Computed values

Within r²SCAN, MoInO2 (space group R-3m, No. 166) is found to have an E_f of -1.4 eV/atom.